Task: estimate the r²SCAN result for Zn3WN4 [Pmn21].
Answer: high-frequency dielectric constant ε_∞ (r2SCAN) 6.33